Computed values

an interstitial H atom near the interface of Al$_{2}$O$_{3}$ with In$_{0.5}$Ga$_{0.5}$As(110) (6.0 Å into the amorphous Al2O3 from interface 2, the lower (110) face of In0.5Ga0.5As against Al2O3, bonded to 1 O at charge +1, bonded to 2 Al at charge -1) was studied in HSE06 (remark: one site in one model; includes a wider rearrangement of the stack; its depth differs with its charge; this method missed its lab check), where its transition level above valence band of In0.5Ga0.5As (+1/-1) equals 0.16 eV, its transition level below conduction band of In0.5Ga0.5As (+1/-1) equals 0.36 eV, its transition level above valence band of amorphous Al2O3 (+1/-1) equals 3.75 eV and its transition level below conduction band of amorphous Al2O3 (+1/-1) equals 1.69 eV.